Simulation summary

We ran r2SCAN meta-GGA on AlIn$_4$N$_2$Sb$_3$ [R3m, rhombohedral] (lattice fixed to that of In$_4$AlN$_2$As$_3$) and found that its mean distance to the nearest neighbour is 2.277 Å and its mean distance from the Sb site to its 4 nearest neighbours is 2.603 Å.